1. Ir (Fm-3m, No. 225), Cl adatom on the (111) surface, unreconstructed vicinal (332) surface, close-packed B-type steps (triangular microfacet), terrace width 12.5 Å, one Cl atom per 8.1 Å of step length: RPBE on rescaled PBEsol geometries (remark: the same calculation in r2SCAN+rVV10 missed its lab check) binding energy to the step (from its best terrace site to its best step site, positive if it gathers at steps) 0.65 eV, change in the step energy per length (on moving the Cl from the terrace to the step) -78 meV/Å, log10 of the ratio of its best step site's occupancy to its best terrace site's (dilute Boltzmann estimate at 25 °C) 10.9, log10 of the ratio of its best step site's occupancy to its best terrace site's (dilute Boltzmann estimate at 200 °C) 6.9, log10 of the ratio of its best step site's occupancy to its best terrace site's (dilute Boltzmann estimate at 400 °C) 4.8